Computed values

When Sc2GaAl3N6 (scandium gallium aluminum nitride) [P-1] is calculated with PBEsol (remark: doubtful: it includes the strain energy of another functional's geometry), the E − E(C2/m order, 57% unlike pairs) is -21.10 meV per atom.